Task: estimate the transition-state theory on r2SCAN+rVV10 result for the reaction MoF6 → MoF6* (between the inhibitors) at a full inhibitor layer of aniline (bound by aniline → C6H6N* + ½ H2; 4.5 per nm²) on bare TiN(100) slab (1.78 nm² supercell, gas pressure 10 Pa) (remark: not checked against measurements; from a constrained structure, not a true saddle; the adsorbed precursor is ionized, so this holds only at about one per cell; the top may be a constrained point on the way into the layer; with estimated vibrations).
Answer: log10 of the prefactor of the reaction from the adsorbed state in s⁻¹ (400 °C) 12.2 and log10 of the rate constant of the reaction from the adsorbed state in s⁻¹ (400 °C) 1.0

Q: What does r2SCAN + SOC + Boltzmann transport with a constant relaxation time give for In<sub>4</sub>Li<sub>5</sub> (P-3m1, No. 164) (after r2SCAN structural relaxation) (remark: the same calculation in r2SCAN missed its lab check on Hall coefficients for a constant mean free path)?
A: The ordinary weak-field Hall coefficient at 295 K (negative if electron-like) (field along a) is 4.24 ×10⁻¹⁰ m³/C, the ordinary weak-field Hall coefficient at 295 K (negative if electron-like) (field along c) is 7.98 ×10⁻¹⁰ m³/C and the ordinary weak-field Hall coefficient at 295 K (negative if electron-like) (averaged over directions) is 5.49 ×10⁻¹⁰ m³/C.

Q: What does ωB97M-V/SMD//B3LYP-D4 with no outer waters give for the aqueous conversion of [TiO(C3H2O4)(OH)2]²⁻ (distorted square pyramidal, singlet, ligand bound by 2 carboxyl O) to [TiO(C3H2O4)(OH)2(H2O)]²⁻ (octahedral, singlet, ligand bound by 2 carboxyl O) (balanced by liquid water; ligand, in any protonation state: malonate) (remark: not checked against measurements)?
A: The standard Gibbs energy change at 25 °C is 17.0 kJ/mol.

Task: estimate the harmonic transition-state theory on RPBE//rev-vdW-DF2 result for the decomposition SiF<sub>3</sub>CH<sub>3</sub>* → SiF<sub>2</sub>CH<sub>3</sub>* + F* over MnP-structured RhSi (011), Si termination, axes b < a < c.
Answer: log10 of the backward rate constant in s⁻¹ (300 °C, per site at unit coverages) 0.3 and log10 of the reaction probability per collision from the gas (300 °C) -14.6

Q: What does r2SCAN+rVV10 give for the etch step CCl4(g) → CCl3 (near the surface, with no covalent bond to it) + Cl (on 1 Si), where the CCl3 is held as a cation (CCl4 breaking its C-Cl bond) on adsorbate-free β-Si<sub>3</sub>N<sub>4</sub>(0001) (1.50 nm² supercell) (remark: the surface is metastable, as it has a lower form)?
A: The computed gap of the thin slab with its surface states (before the step) is 2.87 eV and the computed gap of the thin slab with its surface states (with the products adsorbed) is 0.07 eV.

Task: estimate the PBE0-D3(BJ) result for the gas-phase reaction RhCl(cod) → Rh(cod) + Cl (cod: 1,5-cyclooctadiene) (remark: not checked against measurements).
Answer: bond dissociation enthalpy at 298 K 397.4 kJ/mol and reaction entropy at 298 K and 1 bar 134 J/(mol K)

Q: What does r2SCAN+rVV10 give for the reaction H(surface) + 1/2 Cl2(g) → Cl(surface) + 1/2 H2(g) on H-terminated Si(100)-(2×1), one H per dimer atom, after substituting Cl for 5.1 H per nm² (surface unit cell of 1.18 nm²) (remark: this method missed its lab check on metals)?
A: The mean reaction energy (from zero up to this coverage) is -1.78 eV.

Task: estimate the harmonic transition-state theory on rev-vdW-DF2 result for CH<sub>3</sub>C(CH<sub>2</sub>)(CH<sub>3</sub>)N* → CH<sub>3</sub>C(CH<sub>2</sub>)CH<sub>3</sub>* + N* on the Al-terminated Al<sub>3</sub>Ta(110) surface (remark: this method missed its lab check on barriers).
Answer: log10 of the forward rate constant in s⁻¹ (200 °C) 6.1, log10 of the forward rate constant in s⁻¹ (300 °C) 7.4, log10 of the forward rate constant in s⁻¹ (400 °C) 8.4 and log10 of the backward rate constant in s⁻¹ (300 °C, per site at unit coverages) 8.3

Q: What does rev-vdW-DF2 give for AlH3(N(CH3)3) adsorbed on Al/Ni-terminated NiAl(110) precovered with 2.4 acac per nm² (1.64 nm² cell, acac: acetylacetonate) (remark: this method missed its lab check on clean surfaces; the clean surface's cell may differ in width)?
A: The change in adsorption energy from the clean surface (positive if weaker) is 0.16 eV.

Q: What does CCSD(T)//ωB97X-D3(BJ) give for the gas-phase dissociation ZrCl3(NHMe) → ZrCl2(NHMe) + Cl (remark: not checked against measurements)?
A: The bond dissociation energy at 0 K is 4.99 eV.

Task: estimate the r2SCAN-D4//PBE0-D3(BJ) result for the gas-phase reaction Cr(CO)4 → Cr(CO)3 + CO (remark: this method missed its lab check; a ground state's spin is unsure).
Answer: bond dissociation enthalpy at 298 K 198.2 kJ/mol

Task: estimate the ωB97M-V/C-PCM//B3LYP-D4 result for the aqueous cleavage of the Zn-O bond of Zn(OH)(H2O)2-OZn(OH)(H2O)2 (a cluster model of an oxide of In, Ga, Zn or Sn, such as IGZO or ITO) by NH2OH (by its O) (3 further explicit waters, etchant at 1 mol/L, a path on which the metal first binds the new group) (remark: this method missed its lab check; the metal has fewer neighbors than in many solids, so may react far more easily than its film; the metal may hold too few waters; ωB97M-V's barriers on metals are below measured ones; forms with a further bridge, which can be much lower, were left out).
Answer: Gibbs energy barrier at 25 °C (largest rise from the reactants or any minimum reached first, even off the path) 41.4 kJ/mol and log10 of the Eyring rate per bond in s⁻¹ (25 °C, 1 mol/L of etchant) 5.5

Q: What does r2SCAN+rVV10//rev-vdW-DF2 give for the reaction BF* → B* + F* on Rh(211) (remark: not checked against measurements; the slab's lower magnetic state isn't used)?
A: The reaction energy (each species adsorbed separately) is 0.68 eV.

Task: estimate the ωB97X-D3(BJ) result for the transition state of the gas-phase silylation Ru(EtCp)(dmpd) + SiH4 → Ru(SiH3)(dmpd) + EtCpH (singlet path; EtCpH: 1-ethylcyclopentadiene, dmpd: 2,4-dimethylpentadienyl).
Answer: H-C distance (forming bond) 1.69 Å and H-C Mayer bond order (forming bond) 0.31

Q: What does HSE06 hybrid DFT give for interstitial H near the interface of Si<sub>3</sub>N<sub>4</sub> with GaN of either polarity (5.4 Å into the GaN from interface 2, the N face, (000-1), of GaN against Si3N4, bonded to 1 Ga + 1 N at charge +1, bonded to 3 Ga at charge -1) (remark: one site in one model)?
A: The net spin moment (charge state -1) is 0.00 μB, the length of the H atom's shortest bond, to Ga (charge state -1) is 1.76 Å and the intrinsic atomic orbital (IAO) charge of the H atom (charge state -1) is -0.24 e.

Q: What does rev-vdW-DF2 give for CH<sub>3</sub>C(CH<sub>2</sub>)NC/Ni(111) (remark: this method missed its lab check)?
A: The formation energy (against CH4(g), NH3(g) and H2(g)) is 4.27 eV.

Q: What does HSE06 hybrid DFT give for the (H<sub>i</sub>–C<sub>O</sub>) defect complex in monoclinic HfO<sub>2</sub> (P2<sub>1</sub>/c, No. 14) (charge 0, spin 1/2, on the O site with 3 Hf at a mean 2.08 Å, about C1 symmetry, nucleus: C with 1 H at 1.10 Å and 3 Hf at 2.18 to 2.30 Å, part of the defect and with the most spin) (remark: this charge is never the stable one)?
A: The isotropic ¹³C hyperfine coupling a is 49.7 MHz, the axial ¹³C hyperfine coupling b (A∥ = a + 2b) is 63.7 MHz, the net spin on the atom (in its Voronoi cell) is 0.687 electrons, the net s spin on the atom (in its PAW sphere) is 0.019 electrons and the net p spin on the atom (in its PAW sphere) is 0.358 electrons.

Task: estimate the transition-state theory on optB88-vdW//r2SCAN+rVV10 result for tetrakis(dimethylamido)hafnium adsorbed on a full inhibitor layer of ethanethiol (bound by EtSH → C2H5S* + ½ H2; 6.1 per nm²) on clean W(110) (1.48 nm² surface unit cell) (remark: not checked against measurements; with estimated vibrations).
Answer: log10 of the rate constant of molecular desorption in s⁻¹ (150 °C) 12.0

Task: estimate the PBE0-D3(BJ)//ωB97X-D3(BJ) result for gaseous AlMe2(tBu) (name: (tert-butyl)dimethylaluminium) (remark: not checked against measurements; the ion is at best metastable).
Answer: adiabatic electron affinity 0.18 eV and anion vertical detachment energy 0.87 eV

Q: What does ωB97M-V//ωB97X-D3(BJ) give for bond scission in a free W(C<sub>6</sub>H<sub>6</sub>)(CO)<sub>3</sub> molecule to form W(CO)<sub>3</sub> and C<sub>6</sub>H<sub>6</sub> (remark: not checked against measurements)?
A: The bond dissociation energy at 0 K is 3.43 eV.

Q: What does r2SCAN+rVV10//rev-vdW-DF2 give for the elementary step Mo(NH<sub>3</sub>)I* → Mo(NH<sub>2</sub>)(HI)* on β-Mo<sub>2</sub>N(001) with Mo/N termination (remark: this method puts whole depositions too far uphill)?
A: The reaction energy (each species adsorbed separately) is 1.59 eV.

Task: estimate the transition-state theory on r2SCAN+rVV10 result for the reaction O-SiH(NMe2)2* + NH2 → O-SiH(NMe2)(NMeCH2)* + NH3 (hydrogen abstraction by a radical; following O-H* + SiH(NMe2)3 → O-SiH(NMe2)2* + HNMe2; the grafted Si is bonded to one O of the surface) on α-cristobalite SiO<sub>2</sub>(101) slab with 4.9 single Si–OH groups per square nanometer of surface (1.63 nm² surface cell) (remark: not checked against measurements; depends by tenths of an eV on whether the radical is hydrogen-bonded; depends on whether the radical takes a hydrogen bond).
Answer: log10 of the rate of crossing the barrier in s⁻¹ (from the gas at 1 Torr, per free site, 100 °C) 4.3, log10 of the rate of crossing the barrier in s⁻¹ (from the gas at 1 Torr, per free site, 200 °C) 4.0, log10 of the rate of crossing the barrier in s⁻¹ (from the gas at 1 Torr, per free site, 300 °C) 3.9, log10 of the rate of crossing the barrier in s⁻¹ (from the gas at 1 Torr, per free site, 400 °C) 3.8, log10 of the rate constant of crossing the barrier in s⁻¹ (from the adsorbed state, 100 °C) 11.5 and log10 of the rate constant of crossing the barrier in s⁻¹ (from the adsorbed state, 200 °C) 11.7

Task: estimate the RPBE//rev-vdW-DF2 result for H loss from CH<sub>3</sub>CCH* to give CH<sub>3</sub>CC* and H* on the N-terminated (10-11) facet of epsilon-TaN.
Answer: activation barrier from the adsorbed reactant 1.30 eV and energy of the transition state relative to the gas-phase reactant -1.16 eV

Q: What does CCSD(T)//ωB97X-D3(BJ) give for gaseous InH2(OH2) (name: aquadihydridoindium) (remark: not checked against measurements)?
A: The vertical ionization energy is 6.93 eV, the adiabatic ionization energy is 5.78 eV, the vertical electron affinity is 0.51 eV, the adiabatic electron affinity (the anion is in loosely held pieces) is 1.57 eV and the anion vertical detachment energy (the anion is in loosely held pieces) is 2.27 eV.

Task: estimate the transition-state theory on optB88-vdW//r2SCAN+rVV10 result for tricarbonyl(trimethylenemethane)ruthenium adsorbed on a full inhibitor layer of benzotriazole (bound by benzotriazole → C6H5N3*; 1.9 per nm²), less one molecule per cell, on clean Ru(0001) (1.57 nm² surface unit cell) (remark: not checked against measurements; with estimated vibrations).
Answer: Arrhenius activation energy of molecular desorption (250 °C) 2.85 eV, log10 of the rate constant of molecular desorption in s⁻¹ (150 °C) -15.8, log10 of the rate constant of molecular desorption in s⁻¹ (250 °C) -9.2 and log10 of the rate constant of molecular desorption in s⁻¹ (350 °C) -4.9

Task: estimate the ωB97M-V/SMD//B3LYP-D4 result for the aqueous oxidation of the Si-Si bond of SiH(OH)-Si on an edge of a ten-atom cage cut from silicon and capped with H, as on a (100) face (a cluster model of silicon) by peracetic acid (3 further explicit waters, etchant at 1 mol/L, multistep oxidation) (remark: this method missed its lab check; a lower path may exist).
Answer: Gibbs energy barrier at 25 °C (largest rise from the reactants or any minimum reached first) 78.5 kJ/mol, log10 of the Eyring rate per bond in s⁻¹ (25 °C, 1 mol/L of etchant) -1.0 and log10 of the second-order Eyring rate constant per bond in L mol⁻¹ s⁻¹ (25 °C, dilute limit) -1.0

Q: What does DFT (PBEsol) give for a Cl<sub>i</sub> center in rhombohedral AlLaO<sub>3</sub> (R-3c, No. 167) (in the most stable geometry along its diffusion pathway) (remark: rough, as the host's stress is far from linear; a rival form or path lies close; depends on the cell's size; not checked against measurements)?
A: The relaxation volume (charge +1, Fermi level at the valence band top) is 26.7 Å³ and the relaxation volume (charge +1, Fermi level at the conduction band bottom) is 25.5 Å³.

Q: What does r2SCAN+rVV10 give for Al,Ta co-doped antipolar orthorhombic Pbca Hf<sub>0.5</sub>Zr<sub>0.5</sub>O<sub>2</sub> with 12.5% Al and 12.5% Ta on the cation sites (fully relaxed, single Hf<sub>12</sub>Zr<sub>12</sub>Al<sub>4</sub>Ta<sub>4</sub>O<sub>64</sub> SQS) (remark: not checked against measurements)?
A: The energy relative to the polar Pca21 phase is 20.4 meV per formula unit.

Task: estimate the HSE06 ΔSCF on r2SCAN geometries result for a Ga atom (with a share of the trapped electrons; neighbours O at 1.90, 1.92 and 1.97 Å; nearest metal Ga at 2.80 Å; 1.55 Å from the defect) at an O vacancy (charge 0; the missing O was bonded to 2 In and 2 Ga; nearest metals Ga at 1.5 Å, Ga at 1.7 Å, In at 2.3 Å, In at 2.4 Å and Ga at 3.4 Å) in amorphous In-Ga-Zn-O (In:Ga:Zn = 4:1:1) (remark: not checked against measurements; a learned potential made the glass; the structure isn't a minimum in HSE06).
Answer: core-level Ga 2p binding-energy shift (relative to its element's mean in the defect-free film) -0.23 eV

Task: estimate the HSE06 hybrid DFT result for an adatom of Se on the Se face on free-standing monolayer MoSSe (Janus 2H) (remark: such sites, shapes and spins missed their lab check).
Answer: net spin moment (charge 0) 0.0 μB and net spin moment (charge -1) 1 μB

Task: estimate the B3LYP-D4/C-PCM result for the second transition state in the aqueous cleavage of the Si-N bond of Si(NHSiH3)2F-NHSiH3 (a cluster model of silicon nitride) by HF with H3PO4 (3 further explicit waters, etchant at 1 mol/L, its parts already together, associative path; at this point: 2 H transfers).
Answer: Si-N distance (bond to the leaving group) 1.856 Å and magnitude of the imaginary frequency 922 cm-1

Task: estimate the scalar-relativistic CCSD(T) result for a pair of neutral Ne and I atoms in vacuum (most stable electronic state found, E = 0 for the dissociated atoms) (remark: not checked against measurements).
Answer: interaction energy (1.1 Å apart) 57.96 eV, interaction energy (1.2 Å apart) 37.60 eV, interaction energy (1.3 Å apart) 25.08 eV, interaction energy (1.4 Å apart) 17.20 eV, interaction energy (1.5 Å apart) 12.06 eV and interaction energy (1.6 Å apart) 8.583 eV